wolfram (space group Im-3m), ordered alloy with Cu substituting for 1 of 16 W atoms, neutral W15Cu cell of symmetry Pm-3m, in tension along [100], other stresses relaxed by r²SCAN -> [010] lateral strain at a longitudinal tensile strain of 13.8% -4.4 %, [010] lateral strain at a longitudinal tensile strain of 15% -4.9 %, [010] lateral strain at a longitudinal tensile strain of 16.2% -5.4 %, [010] lateral strain at a longitudinal tensile strain of 17.5% -5.9 %